Calculated properties

## trigonal GaSb6Ti10 (P-31m)
r²SCAN results
electrons per atom (filled shells, Ti 3d): 3.1
band centre from the Fermi level (filled shells, Ti 3d): -1.67 eV
electrons per atom (filled shells, Ga 4s): 1.3
band centre from the Fermi level (filled shells, Ga 4s): -6.68 eV
electrons per atom (filled shells, Ga 4p): 2.5
band centre from the Fermi level (filled shells, Ga 4p): -2.57 eV

## tetragonal LaMn2Si2 (I4/mmm)
r²SCAN results
electrons per atom (filled shells, Si 3p): 3.2
band centre from the Fermi level (filled shells, Si 3p): -3.16 eV

## rhombohedral Ba3Pd7Sn2 (R-3m)
r²SCAN results
electrons per atom (filled shells, Ba 5p): 5.9
band centre from the Fermi level (filled shells, Ba 5p): -13.91 eV
electrons per atom (filled shells, Pd 4d): 9.5
band centre from the Fermi level (filled shells, Pd 4d): -2.84 eV
electrons per atom (filled shells, Sn 5s): 1.5
band centre from the Fermi level (filled shells, Sn 5s): -7.88 eV

## monoclinic Au3In2Zn2 (C2/m)
r²SCAN results
electrons per atom (filled shells, In 5p): 2.3
band centre from the Fermi level (filled shells, In 5p): -3.89 eV

## trigonal Ir2Zr3 (P-3m1)
r²SCAN results
electrons per atom (filled shells, Zr 4d): 2.9
band centre from the Fermi level (filled shells, Zr 4d): -2.74 eV
electrons per atom (filled shells, Ir 5d): 7.9
band centre from the Fermi level (filled shells, Ir 5d): -3.58 eV

## SrGa2Si2O8 (P21/c)
r²SCAN results
electrons per atom (filled shells, Ga 4s): 0.5
band centre from the valence band top (filled shells, Ga 4s): -5.97 eV
electrons per atom (filled shells, Ga 4p): 0.8
band centre from the valence band top (filled shells, Ga 4p): -3.48 eV
electrons per atom (filled shells, Si 3p): 0.9
band centre from the valence band top (filled shells, Si 3p): -3.63 eV

## orthorhombic Ge2La3Y (Immm)
r²SCAN results
electrons per atom (filled shells, Ge 4s): 1.4
band centre from the Fermi level (filled shells, Ge 4s): -7.90 eV
electrons per atom (filled shells, Ge 4p): 3.1
band centre from the Fermi level (filled shells, Ge 4p): -1.74 eV

## tetragonal Ge2MnZr2 (P4/mbm)
r²SCAN results
electrons per atom (filled shells, Zr 4d): 3.2
band centre from the Fermi level (filled shells, Zr 4d): -2.18 eV
electrons per atom (filled shells, Mn 3d): 5.6
band centre from the Fermi level (filled shells, Mn 3d): -2.66 eV
electrons per atom (filled shells, Ge 4s): 1.3
band centre from the Fermi level (filled shells, Ge 4s): -9.37 eV

## CuO (I4/m)
r2SCAN+U results
electrons per atom (filled shells, Cu 3d): 9.2
band centre from the valence band top (filled shells, Cu 3d): -3.74 eV
electrons per atom (filled shells, O 2p): 5.2
band centre from the valence band top (filled shells, O 2p): -3.57 eV

## cubic Bi2NSSr6 (Fm-3m)
r2SCAN+rVV10 results
electrons per atom (filled shells, S 3p): 5.4
band centre from the Fermi level (filled shells, S 3p): -5.22 eV

## K4Pu3HfS8 (R-3m)
r2SCAN+rVV10 results
electrons per atom (filled shells, S 3p): 4.8
band centre from the Fermi level (filled shells, S 3p): -3.94 eV

## tetragonal NiPt3Sc2Si4 (P-4m2)
r²SCAN results
electrons per atom (filled shells, Sc 3d): 1.8
band centre from the Fermi level (filled shells, Sc 3d): -2.22 eV
electrons per atom (filled shells, Ni 3d): 8.8
band centre from the Fermi level (filled shells, Ni 3d): -2.52 eV
electrons per atom (filled shells, Pt 5d): 8.9
band centre from the Fermi level (filled shells, Pt 5d): -4.84 eV

## C14H15ClN2O (P-1)
r2SCAN+rVV10 results
electrons per atom (filled shells, C 2p): 2.7
band centre from the valence band top (filled shells, C 2p): -5.13 eV
electrons per atom (filled shells, H 1s): 0.6
band centre from the valence band top (filled shells, H 1s): -5.99 eV
electrons per atom (filled shells, O 2p): 4.6
band centre from the valence band top (filled shells, O 2p): -3.85 eV

## weberite F7GaNa2Ni
r2SCAN+U results
electrons per atom (filled shells, Ni 3d): 8.1
band centre from the valence band top (filled shells, Ni 3d): -1.61 eV
electrons per atom (filled shells, Ga 4s): 0.4
band centre from the valence band top (filled shells, Ga 4s): -6.73 eV
electrons per atom (filled shells, Ga 4p): 0.5
band centre from the valence band top (filled shells, Ga 4p): -4.63 eV

## orthorhombic Ge2PZn (Pmm2)
r²SCAN results
electrons per atom (filled shells, Zn 3d): 10
band centre from the Fermi level (filled shells, Zn 3d): -7.09 eV
electrons per atom (filled shells, Ge 4s): 1.4
band centre from the Fermi level (filled shells, Ge 4s): -8.64 eV
electrons per atom (filled shells, Ge 4p): 2.8
band centre from the Fermi level (filled shells, Ge 4p): -3.33 eV

## monoclinic GaMg4Sn (C2/m)
r²SCAN results
electrons per atom (filled shells, Sn 5p): 3.8
band centre from the Fermi level (filled shells, Sn 5p): -3.08 eV

## hexagonal K3Po2S (P-62m)
r2SCAN+rVV10 results
electrons per atom (filled shells, K 3p): 6.0
band centre from the Fermi level (filled shells, K 3p): -14.18 eV
electrons per atom (filled shells, Po 6p): 4.7
band centre from the Fermi level (filled shells, Po 6p): -1.46 eV
electrons per atom (filled shells, S 3p): 4.8
band centre from the Fermi level (filled shells, S 3p): -2.64 eV

## triclinic C7H5NO4 (P-1)
r2SCAN+rVV10 results
electrons per atom (filled shells, N 2p): 1.9
band centre from the valence band top (filled shells, N 2p): -7.37 eV

## orthorhombic Ge2PdY (Cmcm)
r²SCAN results
electrons per atom (filled shells, Ge 4p): 2.9
band centre from the Fermi level (filled shells, Ge 4p): -3.51 eV

## monoclinic ErKO8W2 (C2/c)
r²SCAN results
electrons per atom (filled shells, K 3p): 6.0
band centre from the valence band top (filled shells, K 3p): -10.89 eV
electrons per atom (filled shells, Er 5d): 1.1
band centre from the valence band top (filled shells, Er 5d): -2.69 eV
electrons per atom (filled shells, W 5d): 3.1
band centre from the valence band top (filled shells, W 5d): -3.79 eV

## hexagonal C2MgSc4Te (P-6m2)
r²SCAN results
electrons per atom (filled shells, Sc 3d): 1.8
electrons per atom (filled shells, C 2p): 3.6
band centre from the Fermi level (filled shells, C 2p): -2.30 eV
electrons per atom (filled shells, Te 5s): 1.7
band centre from the Fermi level (filled shells, Te 5s): -12.14 eV
electrons per atom (filled shells, Te 5p): 4.6

## orthorhombic Ac2OTe2 (Ibam)
r2SCAN+rVV10 results
electrons per atom (filled shells, Ac 6d): 1.5
band centre from the valence band top (filled shells, Ac 6d): -3.00 eV
electrons per atom (filled shells, Ac 5f): 0.5
band centre from the valence band top (filled shells, Ac 5f): -2.52 eV
electrons per atom (filled shells, O 2p): 4.6
band centre from the valence band top (filled shells, O 2p): -3.38 eV

## orthorhombic CaGa2La3 (Pmc21)
r²SCAN results
electrons per atom (filled shells, Ga 4p): 2.4
band centre from the Fermi level (filled shells, Ga 4p): -1.34 eV

## La2CuAu3Zn4 (P-4m2)
r²SCAN results
electrons per atom (filled shells, La 5d): 2.4
band centre from the Fermi level (filled shells, La 5d): -2.41 eV
electrons per atom (filled shells, La 4f): 0.2
band centre from the Fermi level (filled shells, La 4f): -1.78 eV
electrons per atom (filled shells, Cu 3d): 9.8
band centre from the Fermi level (filled shells, Cu 3d): -2.93 eV

## monoclinic AgC3Sc6 (P21/m)
r²SCAN results
electrons per atom (filled shells, Sc 3d): 1.7
band centre from the Fermi level (filled shells, Sc 3d): -2.02 eV
electrons per atom (filled shells, Ag 4d): 9.7
band centre from the Fermi level (filled shells, Ag 4d): -5.29 eV
electrons per atom (filled shells, C 2p): 3.6
band centre from the Fermi level (filled shells, C 2p): -2.38 eV

## orthorhombic La2O8S2Ta3 (Pnnm)
r²SCAN results
electrons per atom (filled shells, La 5d): 1.1
band centre from the valence band top (filled shells, La 5d): -5.19 eV
electrons per atom (filled shells, La 4f): 0.2
band centre from the valence band top (filled shells, La 4f): -4.38 eV
electrons per atom (filled shells, Ta 5d): 2.5
band centre from the valence band top (filled shells, Ta 5d): -5.72 eV

## K3BiF6 (P21/c)
r²SCAN results
electrons per atom (filled shells, K 3p): 6.0
band centre from the valence band top (filled shells, K 3p): -11.06 eV
electrons per atom (filled shells, Bi 6s): 1.8
band centre from the valence band top (filled shells, Bi 6s): -7.07 eV
electrons per atom (filled shells, Bi 6p): 1.0
band centre from the valence band top (filled shells, Bi 6p): -3.77 eV

## rhombohedral C12H24INaO6 (R-3)
r2SCAN+rVV10 results
electrons per atom (filled shells, I 5p): 5.8
band centre from the valence band top (filled shells, I 5p): -0.07 eV

## Ca3Rh4P4 (Immm)
r²SCAN results
electrons per atom (filled shells, Rh 4d): 8.5
band centre from the Fermi level (filled shells, Rh 4d): -3.04 eV
electrons per atom (filled shells, P 3p): 3.8
band centre from the Fermi level (filled shells, P 3p): -4.35 eV

## Sc2ZrSb3 (I4/mmm)
r2SCAN+rVV10 results
electrons per atom (filled shells, Sc 3d): 1.9
band centre from the Fermi level (filled shells, Sc 3d): -2.55 eV
electrons per atom (filled shells, Zr 4d): 3.0
band centre from the Fermi level (filled shells, Zr 4d): -2.88 eV
electrons per atom (filled shells, Sb 5s): 1.6
band centre from the Fermi level (filled shells, Sb 5s): -9.91 eV

## tetragonal BRhRu2Zr (P4/mmm)
r²SCAN results
electrons per atom (filled shells, B 2p): 2.4
band centre from the Fermi level (filled shells, B 2p): -4.65 eV

## monoclinic Nb2NiO6 (C2/m)
r2SCAN+U results
electrons per atom (filled shells, Ni 3d): 8.2
band centre from the valence band top (filled shells, Ni 3d): -2.50 eV
electrons per atom (filled shells, Nb 4d): 2.5
band centre from the valence band top (filled shells, Nb 4d): -4.41 eV
electrons per atom (filled shells, O 2p): 4.9
band centre from the valence band top (filled shells, O 2p): -3.09 eV